First-principles data

At the r2SCAN meta-GGA level, hexagonal B2LaRu3 [P6/mmm] shows a mean linear CTE at 300 K of 9.1 10⁻⁶/K, a linear thermal expansivity α averaged over the range 300–1000 K of 10.2 10⁻⁶/K, a full-QHA average linear expansion coefficient α at 300 K of 9.8 10⁻⁶/K, an electronic component α_e of the coefficient of thermal expansion of 0.1 10⁻⁶/K, a mean Gruneisen coefficient γ(300 K) of 2.22 and a thermal pressure slope α_V·K_T at 300 K of 5.9 MPa/K.

According to HSE06 hybrid DFT, Ta9NbO25 [I-4] has an optical permittivity ε_opt of 4.33, a refraction index of 2.08, a birefringence of 0.069, a R (below E_g) of 0.123 and a clamped-ion polarisability of 60.1 Å³ per formula unit.